Computed values

formula  symmetry  theory  result
Ca2ZnN2  I4/mmm, No. 139  the study of doping limits (r²SCAN, against HSE06's band edges)  p-type doping limit relative to the valence band maximum 0.42 eV; E_CBM − E_pin for n-type doping -0.85 eV; max(n-type doping limit below CBM, p-type doping limit above VBM) 0.42 eV
kesterite Ag2ZnSiSe4  -  the study of doping limits (r²SCAN, against HSE06's band edges)  p-type doping limit relative to the valence band maximum 0.24 eV; E_CBM − E_pin for n-type doping 0.73 eV